Computed values

rev-vdW-DF2 gives HCOO adsorbed on Ru(0001) precovered with 2.9 PF3 per nm² (1.02 nm² cell) a shortest bond from adsorbate O to surface Ru of 2.10 Å, a O-C bond length within the adsorbate of 1.27 Å and a C-H bond length within the adsorbate of 1.10 Å.